We ran RPBE//r²SCAN+rVV10 on the reaction Te(C2H5)2(g) → TeC2H5* + C2H5* (dissociative adsorption; TeC2H5 goes to the In atom and C2H5 to the As atom) at two bonded surface atoms (bare In and bare As) on bare InAs(110) (1.57 nm² cell) (remark: r2SCAN+rVV10 missed its lab check on barriers) and found that its forward reaction barrier from the adsorbed state is 1.56 eV, its energy of the transition state above the separated reactants is 1.36 eV and its barrier for the reverse reaction is 1.67 eV. We ran HSE06 at r²SCAN's lattice on C on N's site next to Si on Al's site in wurtzite AlN in P63mc (charge 0, Cs symmetry) and found that its bond length r(Si–C) in the defect centre is 1.781 Å. We ran r²SCAN on HSE06 geometries on the scandium–vacancy complex (Sc_Ga–V_Ga) in gallium nitride (GaN) (charge 0, spin 3/2, about Cs symmetry, nucleus: Ga with 4 N at 1.93 to 1.95 Å, 3.89 Å from the atom with the most spin) and found that its e²qQ/h for ⁶⁹Ga is 8.97 MHz and its net unpaired spin inside the atomic Voronoi polyhedron is -0.004 electrons. We ran RPBE//rev-vdW-DF2 on the reaction Al(hfac)(CH3)2* → Al(CH3)2* + hfac* on Al/Cu-terminated θ-CuAl2(101) (hfac: hexafluoroacetylacetonate) (remark: no saddle, and the path may rise further; the reactant is unbound in this method, so this means little; the top lies below the separated reactants or products) and found that its peak energy of the proposed reaction pathway with respect to the adsorbed reactant is 0.51 eV. We ran LAK on r²SCAN geometries on an O atom (bonded to 1 In and 2 Ga; 3.43 Å from the defect) at an O vacancy holding one H (charge -1; as H on metal; the missing O was bonded to 1 In and 2 Ga; nearest metals Ga at 1.6 Å, Ga at 2.0 Å, In at 2.2 Å, Ga at 3.3 Å and Ga at 3.3 Å) in amorphous In-Ga oxide (In:Ga = 1:5) (remark: such values missed their lab check; a learned potential made the glass; metals trap two of the electrons, and in HSE06 such forms are almost never as stable as charge +1) and found that its C_Q(¹⁷O) is 3.25 MHz. When ruthenium (Ru) in No. 225 (in uniaxial strain normal to (110), lateral lattice held) is calculated with RPBE (remark: not checked against measurements; in r2SCAN an instability sets in before the peak), the ideal strength under uniaxial strain (first maximum of the true stress) is 46.6 GPa and the nominal tensile strain at the stress maximum is 21 %. We ran DD-r²SCAN on nitrogen incorporated on the oxygen sublattice (N_O) in rutile tin dioxide in No. 136 (net spin 1 μB at charge 0 and 0 μB at charge -1) (remark: such values missed their lab check) and found that its E(q = 0, R_eq of q = -1) − E(q = 0, R_eq of q = 0) is 1.07 eV, its S_HR in charge state 0, from the geometry of charge state -1 is 28, its effective phonon energy ħΩ in charge state 0, along the 0/-1 configuration coordinate is 33 meV, its E(q = -1, R_eq of q = 0) − E(q = -1, R_eq of q = -1) is 1.07 eV, its S_HR in charge state -1, from the geometry of charge state 0 is 26 and its effective phonon energy ħΩ in charge state -1, along the 0/-1 configuration coordinate is 35 meV. We ran r²SCAN molecular dynamics on the recoil ejection of In from the surface of amorphous InGaZnO4 slab, bare before O was replaced by 2 F at 7.7 per nm² (kick along the outward normal to the In atom, which has 2 In-O and 4 In-F bonds to the surface and lies 1.78 Å below the highest atom, 1.16 nm² cell at 0 K, one trajectory after a recoil of 8.822 eV, the departing fragment being the kicked atoms with any ligands that hung on them, less any that have broken away) (remark: may be off, as the trajectory didn't conserve energy well; a learned potential made the glass) and found that its height gained by the departing fragment at t = 226.31 fs is 3.52 Å and its height gained by the departing fragment at t = 271.31 fs is 4.02 Å. We ran HISS on Ge on Y's site in cubic Y2O3 in Ia-3 (on the Y site with 6 O neighbours at a mean 2.28 Å, net spin 1 μB at charge -2 and 0 μB at charge -3) (remark: the host also self-traps holes; such values missed their lab check) and found that its photon energy of vertical emission on hole capture at charge -3, if radiative is 5.02 eV. We ran HSE06-D3(BJ)//r²SCAN+rVV10 on the etch step (*Si)2(*SiCl)SnCl + Cl2(g) → (*Si)2SnCl2 + *SiCl2 (Cl2 breaking the Sn-Si dimer bond; Sn in place of the reacting Si atom) on (2×1)-reconstructed Si(100) surface with each dimer atom capped by a single Cl (1.18 nm² cell) (remark: not checked against measurements; other bonds change too; the product isn't quite the equation's) and found that its ΔE (separated reactants → product) is -1.64 eV. When the Ru/o-ZrO2/Ru stack in short circuit ((111)-oriented Pca2_1 film, (0001)-oriented metal) (6 cation planes thick, hcp Ru strained to fit the film, abrupt single-domain model, polarization counted from cubic fluorite, with 1/2 O added for each outermost cation at its top interface, polarized toward the top interface) is calculated with LDA on r²SCAN+rVV10 geometries (remark: not checked against measurements), the through-thickness electric field in the film (positive along P, negative against it) is 3.1 MV/cm. We ran PBE0-D3(BJ)//ωB97X-D3(BJ) on the gas-phase dissociative ionization e⁻ + PtCl2(PMe3) → PtCl2⁺ + PMe3 + 2 e⁻ (remark: not checked against measurements) and found that its 0 K thermochemical limit for the reaction is 13.47 eV. When the gas-phase silylation reaction NiCl2 + SiHCl3 → Ni(SiCl3)Cl + HCl is calculated with PW6B95-D3(BJ)//ωB97X-D3(BJ) (remark: not checked against measurements), the enthalpy of activation at 298 K (triplet pathway, from separated reactants) is 101.4 kJ mol⁻¹. When a slab model of the monoclinic ZrO2 (111) surface (P21/c, free-standing, 6 cation layers) (bare, doped with 1 Si for Zr per 49 Å² cell, dopants in the outermost cation layer) is calculated with r²SCAN+rVV10 (remark: not checked against measurements), the dopant-induced mean bond-vector change of cation layer 1 (layers counted from the face near the dopants) is 0.61 Å, the dopant-induced mean bond-vector change of cation layer 2 (layers counted from the face near the dopants) is 0.15 Å, the dopant-induced mean bond-vector change of cation layer 3 (layers counted from the face near the dopants) is 0.06 Å, the dopant-induced mean bond-vector change of cation layer 4 (layers counted from the face near the dopants) is 0.03 Å, the dopant-induced mean bond-vector change of cation layer 5 (layers counted from the face near the dopants) is 0.01 Å and the dopant-induced mean bond-vector change of cation layer 6 (layers counted from the face near the dopants) is 0.01 Å. When vacancy-mediated migration of zinc in titanium monosilicide (TiSi) in No. 62 (on Si's site, paired with a vacancy of Si, axes b < c < a, rich limits set by the pure elements or spontaneous vacancies, ignoring other compounds) is calculated with r2SCAN meta-GGA (remark: this method missed its lab check; diffusion in real samples may be far faster), the activation energy of diffusion with equilibrium vacancies, Ti-rich is 4.26 eV and the activation energy of diffusion with equilibrium vacancies, Si-rich is 5.87 eV. We ran optB86b-vdW on r²SCAN geometries on vacancy-mediated migration of nickel in niobium disilicide (NbSi2) in No. 180 (on Si's site, paired with a vacancy of Si) (remark: the same calculation in r2SCAN missed its lab check) and found that its activation energy of diffusion at a fixed vacancy concentration is 0.79 eV.